Computed values

formula & space group & method & compression modulus [GPa] \\
\hline
SrLaAl2Si2 & P-3m1, no. 164 & HSE06 hybrid DFT & 66 \\
MgHfZn & P4/nmm, no. 129 & DFT (PBEsol) & 71 \\
PtPdTl & C2/m, no. 12 & DFT (PBEsol) & 165 \\
Al3B3P4As2 & P3m1 & DFT (PBEsol) & 103 \\
ordered AlAs0.5Sb0.5 & Pmn2_1, no. 31 & DFT (PBEsol) & 62 \\
Mg2SnSiAs4 & I-4, no. 82 & CAM-B3LYP & 62 \\
Ta2Nb5 & R-3m, no. 166 & DFT (PBEsol) & 189 \\
LuTaN2 & P63/mmc & MACE-MPA-0 (machine-learned potential) & 320 \\
Nb5WSn2 & P-4m2, no. 115 & PET-OMAD-S (machine-learned potential) & 169 \\
Mg2Sc2Ni & I4/mmm, no. 139 & HSE06 hybrid DFT & 61 \\
In3GaTeSe3 & Pm, no. 6 & PET-MAD-S 1.6 (machine-learned potential) & 26 \\
TiRhPtAu & Pmmm & HSE06 hybrid DFT & 234 \\
La5YAl2C2 & I4/mmm, no. 139 & PET-OMat-S (machine-learned potential) & 57 \\
RuAg4 & R-3m & DFT (PBEsol) & 149 \\
Y6AlSnC2 & Fm-3m, no. 225 & MACE-MPA-0 (machine-learned potential) & 80 \\
YPt5Al2 & I4/mmm, no. 139 & PET-OMat-S (machine-learned potential) & 170 \\
Ga7P3As3Sb & R3m, no. 160 & DFT (PBEsol) & 71 \\
La4P3Se & I4/mmm, no. 139 & SevenNet-0 (machine-learned potential) & 70 \\
Y4ScInN6 & Pm, no. 6 & PET-MAD-S 1.6 (machine-learned potential) & 158 \\
MgIn2Se2Te2 & P1, no. 1 & PET-OMat-S (machine-learned potential) & 23 \\
ZrPbS3Se & Cmc2_1, no. 36 & PET-OMat-S+D3(BJ) (machine-learned potential) & 28 \\
Al3N2P & P3m1 & DFT (PBEsol) & 130 \\
Mg3Pd2Cu & P4/mmm, no. 123 & DFT (PBEsol) & 94 \\
KNa5H4F2 & Cm & DFT (PBEsol) & 27 \\